{"formula": "amorphous In-Ga oxide (In:Ga = 1:1)", "case": "In atom (bonded to 5 O; 3.60 Å from the defect) at interstitial H (charge -1; as H on metal; nearest metals In at 1.8 Å, In at 2.1 Å, Ga at 2.7 Å, In at 3.2 Å and Ga at 3.4 Å)", "xc": "LAK on r2SCAN geometries", "remark": "such values missed their lab check, which had only other elements; a learned potential made the glass; usually not the lowest form at this charge; includes a lasting rearrangement of the glass", "quadrupole coupling C_Q of ¹¹⁵In [MHz]": 195}
{"formula": "C1 Si1", "sg": "F4̄3m, #216", "case": "Cu substituting for Si at the Si core of a 90° Shockley partial, Burgers vector 1/6⟨112⟩, line along ⟨110⟩, glide plane (111), core structure: glide set, with the double-period reconstruction, one defect per 12.3 Å of line", "xc": "r2SCAN", "distance from Cu to its nearest atom (at the core, charge 0) [Å]": 1.91, "Löwdin charge of Cu (at the core, charge 0) [e]": 0.97, "Hirshfeld moment of Cu (at the core, charge 0) [μB]": 0.27, "distance of its best site from the core's centre (charge 0) [Å]": 0.7, "excess Voronoi volume of its best site in the clean core (charge 0) [%]": 11.7}
{"formula": "interstitial hydrogen near the Si(001)/SiO₂ interface (model 2)", "case": "1.1 Å from interface 1 into the Si, q = +1: bonded to 2 Si, q = -1: bonded to 1 Si", "xc": "r2SCAN", "remark": "one site in one model; shallow levels aren't counted; includes a wider rearrangement of the stack; its depth differs with its charge", "stable charge with the Fermi level at the VBM of Si [e]": 1, "stable charge with the Fermi level at the CBM of Si [e]": -1}
{"formula": "amorphous HfO₂ with 6.7 F atoms/nm²", "case": "Cl atom (bonded to 2 F, and to O of the surface) of intact adsorbed ClF3, areal coverage of 0.84 per square nanometer", "xc": "r2SCAN+rVV10", "remark": "one small patch, and a learned potential made the glass; the surface is metastable, as it has a lower form; partly dissociated, with a bond stretched by over 18%; at best metastable, as a reacted form is lower", "shortest bond length Cl-F [Å]": 1.65, "longest bond length Cl-F [Å]": 1.70, "bond length Cl-O (to the surface) [Å]": 2.05, "height above the adsorbate-free surface's top heavy atom [Å]": -0.7}
{"formula": "zincblende GeSi", "sg": "F4̄3m, #216", "case": "Co atom occupying a Ge lattice site (Co_Ge), ordered structure, neutral charge state, 2S = 1, defect density 1×10²⁰ cm⁻³, 300 K, relaxation-time approximation", "xc": "r2SCAN + T-matrix and Boltzmann transport", "remark": "this method missed its lab check; leaves out scattering by the defect's spin or reorientation; rough, as its electronic state depends on the k-points; the real, disordered material conducts heat much less well", "phonon frequency (below which 50% of the heat is carried) [THz]": 2.8, "phonon mean free path (below which 50% of the heat is carried) [nm]": 91}
{"formula": "H-covered AlN(0001)", "case": "reaction AlCH3(g) + H* → AlH(CH3)* (insertion in a surface bond) at a surface Al atom, H on three top atoms in four, 1.00 nm² cell", "xc": "transition-state theory on HSE06-D3(BJ)//r2SCAN+rVV10", "remark": "not checked against measurements", "log10 of the rate constant of crossing the barrier in s⁻¹ (from the adsorbed state, 1100 °C)": 7.9, "log10 of the rate constant of crossing the barrier in s⁻¹ (from the adsorbed state, 1350 °C)": 8.7, "log10 of the rate constant of crossing the barrier in s⁻¹ (from the adsorbed state, 1600 °C)": 9.3}
{"formula": "amorphous In-Ga-Zn-O (In:Ga:Zn = 4:1:1)", "case": "O atom (bonded to 3 In and 1 Zn; 2.87 Å from the defect) at an O vacancy holding one H (charge +1; as H on metal; the missing O was bonded to 4 In; nearest metals In at 2.1 Å, In at 2.2 Å, In at 2.3 Å, In at 2.8 Å and In at 3.8 Å)", "xc": "r2SCAN", "remark": "such values missed their lab check; a learned potential made the glass", "quadrupole coupling C_Q of ¹⁷O [MHz]": 2.88, "field-gradient asymmetry η": 0.40}
{"formula": "diffusion of the interstitial O along the coincidence interface of NiAl(110) with N-terminated wurtzite AlN(000-1)", "case": "matched at 8:11 surface cells, rotated by 12.4°, AlN strained by 3.7% and -2.7%", "xc": "PBEsol", "remark": "the same calculation in r2SCAN missed its lab check; an idealized interface; some host atoms leave their sites in the lowest form", "migration barrier (along [001]) [eV]": 2.04, "migration barrier (along [1-10]) [eV]": 1.30, "migration barrier in the easiest direction minus the bulk's [eV]": 1.14, "migration barrier in the easiest direction minus the bulk's, plus the segregation energy [eV]": -1.61}
{"formula": "HF-induced splitting of InF₂(H₂O)-NHIn(OH)₂(H₂O) (InN model cluster) at its In–N bond with H₃O⁺ as co-reactant under aqueous conditions", "case": "3 extra explicit H2O, [preassociated etchant] = 1 M, via initial coordination of the entering group to the metal", "xc": "B3LYP-D4/C-PCM", "remark": "this method missed its lab check; the metal has fewer neighbors than in many solids, so may react far more easily than its film; the metal may hold too few waters; ωB97M-V's barriers on metals are below measured ones; forms with a further bridge, which can be much lower, were left out", "Gibbs energy rise at 25 °C (between the two points that set ωB97M-V's barrier) [kJ/mol]": 81.1}
{"formula": "zincite (ZnO)", "case": "pair made of a Ga atom occupying a Zn lattice site and an O monovacancy (Ga_Zn–V_O), N↑ − N↓ equivalent to 0 μB at q = +3 and 1 μB at q = +2, higher-lying local minimum at q = +2", "xc": "r2SCAN", "remark": "one charge is never the lowest (negative U); the pair isn't bound at some charges; this method missed its lab check", "transition level above valence band (+3/+2) [eV]": 0.85, "transition level below conduction band (+3/+2) [eV]": 0.41}
{"formula": "Ni2Al3", "sg": "P-3m1", "case": "Co on Ni's site, rich limits set by the pure elements or spontaneous vacancies, ignoring other compounds", "xc": "PBEsol on r2SCAN geometries", "remark": "not checked against measurements", "solution energy (Ni-rich, Co from bulk Co) [eV]": 0.34, "solution energy (Al-rich, Co from bulk Co) [eV]": -1.21}
{"formula": "MoF2 adsorbed on Mo/Si-terminated tetragonal MoSi2(110)", "xc": "rev-vdW-DF2", "remark": "this method missed its lab check", "formation energy (against Mo(s), HF(g) and H2(g)) [eV]": -1.33}